In$_2$Al$_5$ intermetallic [C2/m], +0.5% (100) biaxial strain
functional: PET-OMAD-S (machine-learned potential)
energy relative to the unstrained structure: 0.207 meV atom⁻¹
average in-plane normal stress (+ tensile, − compressive): 0.331 GPa

strontium calcium titanium oxide (SrCaTi$_2$O$_6$) [I-42m], -1.6% (001) biaxial strain
functional: MACE-MPA-0 (machine-learned potential)
energy relative to the unstrained structure: 5.712 meV atom⁻¹
average in-plane normal stress (+ tensile, − compressive): -4.907 GPa

SnSiO4 [Cc], -1.2% uniaxial strain along [010]
functional: MACE-MPA-0+D3(BJ) (machine-learned potential)
energy relative to the unstrained structure: 0.295 meV atom⁻¹
axial stress under uniaxial loading (tensile positive): -0.486 GPa

barium strontium fluoride (BaSrF$_4$) [P4/nmm], (001) in-plane biaxial strain of +1%, no out-of-plane cell relaxation
functional: SevenNet-0 (machine-learned potential)
energy relative to the unstrained structure: 1.710 meV atom⁻¹
average in-plane normal stress (+ tensile, − compressive): 1.430 GPa

calcium magnesium iron hydride (CaMgFeH$_6$) [F-43m], +1.5% (110) biaxial strain
functional: SevenNet-0 (machine-learned potential)
energy relative to the unstrained structure: -0.721 meV atom⁻¹
average in-plane normal stress (+ tensile, − compressive): 0.801 GPa

SiC [Pmm2], +1.2% (010) biaxial strain
functional: DFT (r2SCAN)
remark: doubtful
energy relative to the unstrained structure: 3.578 meV atom⁻¹

NiAg$_3$ intermetallic [P4/mmm], -0.5% axial strain in the [110] direction
functional: MACE-MPA-0 (machine-learned potential)
energy relative to the unstrained structure: 0.075 meV atom⁻¹
axial stress under uniaxial loading (tensile positive): -0.285 GPa

lead hafnium niobium oxide (Pb$_3$HfNb$_2$O$_9$) [Cmmm], -2.4% (001) biaxial strain
functional: SevenNet-0 (machine-learned potential)
energy relative to the unstrained structure: 17.56 meV atom⁻¹
average in-plane normal stress (+ tensile, − compressive): -8.747 GPa

W$_2$Se$_3$S, atomically thin sheet, both in-plane lattice constants changed by +2.4%
functional: PET-OMAD-S (machine-learned potential)
energy relative to the unstrained structure: 16.73 meV atom⁻¹
average in-plane stress σ$_{2D}$ (+ tensile, − compressive): 3.520 N/m

magnesium copper phosphide (MgCuP) [Pnma], +1% (100) biaxial strain
functional: DFT-PBEsol
energy relative to the unstrained structure: 1.831 meV atom⁻¹
average in-plane normal stress (+ tensile, − compressive): 2.156 GPa

Cd$_6$Se$_5$Te [Cm], (100) in-plane biaxial strain of +1.6%, no out-of-plane cell relaxation
functional: DFT (LDA)
remark: doubtful
energy relative to the unstrained structure: 4.773 meV atom⁻¹

tetra-auricupride (AuCu), (001) in-plane biaxial strain of +2%, no out-of-plane cell relaxation
functional: DFT-PBE
remark: doubtful: the k-mesh, or the interpolation on it, may be too coarse
energy relative to the unstrained structure: 10.34 meV atom⁻¹
average in-plane normal stress (+ tensile, − compressive): 5.322 GPa

scandium indium nitride (ScInN$_2$) [R-3m], -2% (10-10) biaxial strain
functional: DFT-PBEsol
energy relative to the unstrained structure: 12.64 meV atom⁻¹
average in-plane normal stress (+ tensile, − compressive): -8.821 GPa

pyrochlore La$_2$Ti$_2$O$_7$, +3% (110) biaxial strain
functional: DFT-PBEsol
energy relative to the unstrained structure: 22.43 meV atom⁻¹
average in-plane normal stress (+ tensile, − compressive): 9.326 GPa

TaGeSi [P3212], +1% biaxial strain in the (11-20) plane
functional: MACE-MPA-0 (machine-learned potential)
energy relative to the unstrained structure: 4.304 meV atom⁻¹
average in-plane normal stress (+ tensile, − compressive): 4.414 GPa

Cd$_2$Zn$_4$S$_3$Te$_3$ [Cm], (001) in-plane biaxial strain of +3%, no out-of-plane cell relaxation
functional: DFT (r2SCAN)
energy relative to the unstrained structure: 16.86 meV atom⁻¹
average in-plane normal stress (+ tensile, − compressive): 3.295 GPa